DFT results

diffusion of the interstitial H along the Σ5 (310)[001] symmetric tilt grain boundary in CsCl-type RuAl by RPBE (remark: not checked against measurements) => defect segregation energy, E_seg, from the RuAl bulk to the boundary (negative for attraction) -0.46 eV
diffusion of the interstitial C along the coincidence interface of RuAl(110) with Si-terminated 3C-SiC(111), matched at 13:20 surface cells, rotated by 16.1°, SiC strained by 0.8% and -1.3% by GGA-PBEsol (remark: the same calculation in r2SCAN missed its lab check; an idealized interface) => defect segregation energy, E_seg, from the RuAl bulk to the boundary (negative for attraction) -0.07 eV